[r2SCAN] LiTa3O8 (P21/c) (remark: doubtful): hole effective mass (harmonic mean over directions) = 2.192 m_0
[EAM (force field)] Ti₃MoCo₂ (Cmmm, no. 65): arithmetic mean of the Voigt and Reuss shear moduli = 44.02 GPa, VRH-averaged elastic modulus E = 119.0 GPa, maximum zone-centre vibrational frequency of the computational cell = 289.2 1/cm, ν (Hill average) = 0.351, aggregate compressional wave velocity V_P = 5.429 km s⁻¹, polycrystalline shear wave velocity = 2.602 km s⁻¹
[HSE06] Ba₂SrSeO₆ (Fm3̄m, no. 225): calculated widest gap in the density of states around E_F = 4.563 eV, calculated occupied-unoccupied gap = 4.563 eV
[r2SCAN] Fe₃Ir₃Co₈ (Cmmm, no. 65): enthalpy of formation = -0.04 eV/atom
[PBEsol] ZrCo₃Si₂ (C2/m, no. 12), neutral vacancy on the Si sublattice (V_Si) (7-fold site), 36-atom supercell: density of electronic states g(E) within roughly 0.4 eV on either side of the Fermi level = 0.822 states/eV per atom, spin polarisation of the electronic states near the Fermi level = -4.60 %, net spin magnetization integrated over the cell = 1.714 Bohr magnetons, largest atomic spin magnetic moment = 0.687 Bohr magnetons
[TM] Y₂RuNi (P4/mmm, no. 123), Ta on the Y site (Ta_Y), substitution level 1/16: density of electronic states g(E) within roughly 0.4 eV on either side of the Fermi level = 0.526 states/eV per atom
[SevenNet-0 (machine-learned potential)] Ru₄IrNiAl₄ (P4mm, no. 99): bulk modulus B = 205 GPa
[PBEsol] LaTi₁₅Ni₈ (Imm2, no. 44): density of electronic states g(E) within roughly 0.4 eV on either side of the Fermi level = 1.486 states/eV per atom